Simulation summary

## gas-phase reaction Zr(NMe2)(OH)3 → Zr(OH)3 + NMe2
PBE0-D3(BJ) results
Zr-N distance to the leaving ligand in the reactant: 2.031 Å
total Wiberg-Mayer bond order to the leaving ligand: 0.97
relaxed force constant of the bond that breaks: 302 N/m
Bader charge on the leaving ligand in the reactant: -0.57 e
electronic dissociation energy to unrelaxed fragments: 381 kJ/mol

## low-density a-InGaZnO4 (ρ = 5.53 g/cm³), Ga atom (bonded to 4 O; 3.67 Å from the defect) at an O vacancy (charge 0; the missing O was bonded to 1 In, 2 Ga and 1 Zn; nearest metals Zn at 1.5 Å, Ga at 1.7 Å, Ga at 2.3 Å, In at 2.4 Å and Ga at 3.7 Å)
r²SCAN results
remark: not checked against measurements; a learned potential made the glass; with the core hole its sign may differ
initial-state Ga 1s binding-energy shift (relative to its element's mean in the defect-free film): -0.02 eV
initial-state Ga 1s binding-energy shift (relative to the same atom without the defect): 0.03 eV

## bare Cu(111), methoxo(methyl)bis(methylcyclopentadienyl)hafnium adsorbed on a full inhibitor layer of pyridine (bound by pyridine → C5H4N* + ½ H2; 4.7 per nm²), 1.48 nm² cell
rev-vdW-DF2//r²SCAN+rVV10 results
remark: not checked against measurements
molecular adsorption energy (negative if bound): -0.61 eV

## polar orthorhombic (Pca21) Hf0.5Zr0.5O2 with Ba on 3.12% of the cation sites and compensating vacancies on 1.56% of the O sites, (111)-oriented film at -1% biaxial strain, single Zr16Hf15BaO63 special quasirandom structure
DFT-LDA results
remark: not checked against measurements
lattice constant a: 5.194 Å
lattice constant b: 4.983 Å
lattice constant c: 5.018 Å

## amorphous SiO2 with 4.1 OH per nm², reaction [C4H10O3P]* + Ru(dmbd)(CO)3 → [C4H10O3P]Ru(dmbd)(CO)2* + CO (Ru(dmbd)(CO)3 = tricarbonyl(2,3-dimethylbutadiene)ruthenium) at a full inhibitor layer of butylphosphonic acid (bound by BuPO3H2 + OH* → PC4H10O3* + H2O; 3.4 per nm²), 1.45 nm² cell, gas at 10 Pa
transition-state theory on optB88-vdW//r²SCAN+rVV10 results
remark: not checked against measurements; an unconfirmed saddle; one patch of a glass that a learned potential made; the slab has a lower form; with estimated vibrations
Arrhenius activation energy of the reaction from the adsorbed state (250 °C): 1.34 eV
log10 of the rate constant of the reaction from the adsorbed state in s⁻¹ (250 °C): 0.7
log10 of the reverse rate constant in s⁻¹ (250 °C): 11.0
log10 of the reaction probability per collision (250 °C): -10.9

## Pt_Pd defect 4.5 Å below the Pd(111) surface
rev-vdW-DF2 results
height of Pt above the clean surface's top atoms: -4.50 Å
displacement of Pt from the lattice site: 0.01 Å
distance from Pt to the nearest Pd: 2.75 Å
Bader charge of Pt: -0.15 e
largest displacement of a host atom: 0.02 Å

## thermal ALD of NiAl on Al/Ni-terminated NiAl(110) from NiCp(NO), then Al(CH3CH(CH2)CH3)3, doses: 10 Pa for 2 s then 100 Pa for 10 s, with 5 s purges
a mean-field microkinetic model on r²SCAN+rVV10//rev-vdW-DF2 (worse than guessing on published processes) results
remark: this model missed its lab check; the model has no sink for the precursor's carbon, so any that stays limits growth; no growth of NiAl, with solid AlN favoured; that may be false, as this functional puts deposition too far uphill; not yet steady
net Al growth per cycle (400 °C): 0.00 atoms/nm²
net Ni growth per cycle (400 °C): 0.00 atoms/nm²

## N-transfer step from adsorbed NBN to the Ir(111) surface, NBN* → BN* + N*
rev-vdW-DF2 results
remark: not checked against measurements
reaction energy (each species adsorbed separately): -0.50 eV